Simulation summary

Compound & System & Functional & Remark & Result \\
\hline
cubic ZnS (F-43m) with In on 3.12% of the Zn sites (8.0×10²⁰ cm⁻³) & periodic array of neutral dopants, at the undoped r2SCAN lattice, no spin-orbit coupling & LAK on r2SCAN geometries & not checked against measurements & computed mean energy of the majority-spin impurity band in the gap (above the valence band edge) 2.68 eV; computed bottom of the majority-spin impurity band in the gap (above the valence band edge) 2.47 eV; computed top of the majority-spin impurity band in the gap (above the valence band edge) 2.72 eV; filling of the majority-spin impurity band in the gap 100 %; share on In of the majority-spin impurity band in the gap 43 %; share on In's neighbors of the majority-spin impurity band in the gap 46 % \\
Zn₂SnO₄ (P₄₁₂₂), with 6.25% of Zn replaced by Mo (1.5 × 10^21 cm^-3) & periodic array of neutral dopants, site beside 6 O, at the undoped r2SCAN lattice, no spin-orbit coupling & LAK on r2SCAN geometries & not checked against measurements & computed mean energy of the majority-spin impurity band in the gap (above the valence band edge) 1.77 eV; computed bottom of the majority-spin impurity band in the gap (above the valence band edge) 1.58 eV; computed top of the majority-spin impurity band in the gap (above the valence band edge) 1.91 eV; filling of the majority-spin impurity band in the gap 100 %; share on Mo of the majority-spin impurity band in the gap 78 %; share on Mo's neighbors of the majority-spin impurity band in the gap 13 % \\